| Formula | System | Method | Remark | net number of Mo atoms deposited per unit area per cycle at 100 °C [atoms/nm²] | net number of Mo atoms deposited per unit area per cycle at 200 °C [atoms/nm²] | net number of Mo atoms deposited per unit area per cycle at 300 °C [atoms/nm²] | net number of Mo atoms deposited per unit area per cycle at 400 °C [atoms/nm²] |
|---|---|---|---|---|---|---|---|
| plasma-free ALD of Mo metal on Mo(110) by successive pulses of MoBr$_{4}$, O$_{2}$ and NH$_{3}$ | doses: 10 Pa for 2 s then 100 Pa for 10 s then 100 Pa for 10 s, with 5 s purges | a mean-field microkinetic model on rev-vdW-DF2 (worse than guessing on published processes) | this model missed its lab check; saturation is unsure, as dense layers rebuild the surface; no growth of Mo, with solid MoO2 favoured; that may be false, as this functional puts deposition too far uphill | 0.00 | 0.00 | 0.00 | 0.00 |